{"formula": "Ga₂Cs₂SeTe₃", "sg": "C2, monoclinic", "xc": "r2SCAN+D3(BJ)+SOC", "formation energy [eV per atom]": -0.89}
{"formula": "Sr₂RbO₆I", "sg": "R3̄, rhombohedral", "xc": "r2SCAN+D4", "formation energy [eV per atom]": -1.94}
{"formula": "RhTiGe", "sg": "P6₃/mmc, hexagonal", "xc": "PET-OMAD-S (machine-learned potential)", "formation energy [eV per atom]": -0.79}
{"formula": "NiCo₂Si₃", "sg": "C2/m, monoclinic", "xc": "HSE06", "formation energy [eV per atom]": -0.21}
{"formula": "A15 AuTa₃", "xc": "HSE06", "remark": "doubtful: it includes the strain energy of another functional's geometry", "formation energy [eV per atom]": -0.05}
{"formula": "Hf3ZrTi2Au3Cu3", "sg": "Cmm2", "xc": "vdW-DF-cx", "remark": "doubtful: it includes the strain energy of another functional's geometry", "formation energy [eV per atom]": -0.34}
{"formula": "RuTi₂B₂", "sg": "P4/mbm, tetragonal", "xc": "SevenNet-0 (machine-learned potential)", "formation energy [eV per atom]": -0.84}
{"formula": "GaPd₃Ca₂", "sg": "R3̄m, rhombohedral", "xc": "revTPSS", "remark": "doubtful: it includes the strain energy of another functional's geometry", "formation energy [eV per atom]": -0.74}
{"formula": "Sn₂Al₃PtCa₃", "sg": "P6̄2m, hexagonal", "xc": "PET-OMAD-S (machine-learned potential)", "formation energy [eV per atom]": -0.69}
{"formula": "Cs2WO2S2", "sg": "C2/c", "xc": "HSE06", "formation energy [eV per atom]": -1.67}
{"formula": "Zn₂HgSeTe₂", "sg": "Imm2, orthorhombic", "xc": "PBEsol+D3(BJ)", "remark": "doubtful: it includes the strain energy of another functional's geometry", "formation energy [eV per atom]": -0.29}
{"formula": "Al₃NiCuRu", "sg": "P3m1, trigonal", "xc": "r2SCAN", "formation energy [eV per atom]": -0.55}
{"formula": "AlAgZr₂", "sg": "P4/mmm, tetragonal", "xc": "PBEsol", "formation energy [eV per atom]": -0.31}
{"formula": "AlNaTe₂", "sg": "I4̄2d, tetragonal", "xc": "HSE06", "formation energy [eV per atom]": -0.83}
{"formula": "ZnBa₄", "sg": "I4/m, tetragonal", "xc": "AM05", "remark": "doubtful: it includes the strain energy of another functional's geometry", "formation energy [eV per atom]": -0.04}
{"formula": "Al₃Cu₂Sc", "sg": "P6/mmm, hexagonal", "xc": "r2SCAN", "formation energy [eV per atom]": -0.39}
{"formula": "silver tantalate", "sg": "R3̄, rhombohedral", "xc": "r2SCAN", "formation energy [eV per atom]": -2.21}
{"formula": "V₃Ta₂TiN₆", "sg": "P3m1, trigonal", "xc": "WC", "remark": "doubtful: it includes the strain energy of another functional's geometry", "formation energy [eV per atom]": -1.57}
{"formula": "Sn₂PtLaSi", "sg": "I4mm, tetragonal", "xc": "MS1", "formation energy [eV per atom]": -0.72}
{"formula": "Rh2NiIn4", "sg": "I4/mmm", "xc": "r2SCAN+rVV10", "formation energy [eV per atom]": -0.35}
{"formula": "CdZn3SeTe3", "sg": "Amm2", "xc": "r2SCAN+D4", "formation energy [eV per atom]": -0.56}
{"formula": "Ti₃B₄", "sg": "Immm, orthorhombic", "xc": "r2SCAN", "formation energy [eV per atom]": -1.00}
{"formula": "SnIn₂Se₅", "sg": "P1, triclinic", "xc": "PET-MAD-S 1.6 (machine-learned potential)", "formation energy [eV per atom]": -0.51}
{"formula": "Hf₂N₂O", "sg": "I4/mmm, tetragonal", "xc": "TM", "formation energy [eV per atom]": -2.21}
{"formula": "TaGeP", "sg": "P4/nmm, tetragonal", "xc": "RPA@r2SCAN", "formation energy [eV per atom]": -0.50}
{"formula": "NiRuW₂", "sg": "Pmm2, orthorhombic", "xc": "HSE06", "formation energy [eV per atom]": 0.15}
{"formula": "Zn₅TiSb", "sg": "P4/mmm, tetragonal", "xc": "HSE06", "formation energy [eV per atom]": -0.04}
{"formula": "Ga₄In₃Sb₇", "sg": "R3m, rhombohedral", "xc": "vdW-DF-C09", "remark": "doubtful: it includes the strain energy of another functional's geometry", "formation energy [eV per atom]": -0.06}
{"formula": "ZrHfN₂", "sg": "P4/mmm, tetragonal", "xc": "RPA@r2SCAN", "formation energy [eV per atom]": -1.81}
{"formula": "MoHf₃Si₂", "sg": "Cmmm, orthorhombic", "xc": "PBEsol", "formation energy [eV per atom]": -0.52}
{"formula": "AlInZnS₄", "sg": "I4̄, tetragonal", "xc": "HSE06", "formation energy [eV per atom]": -0.98}
{"formula": "Cu₂SiS₂Se", "sg": "Imm2, orthorhombic", "xc": "PBEsol", "formation energy [eV per atom]": -0.43}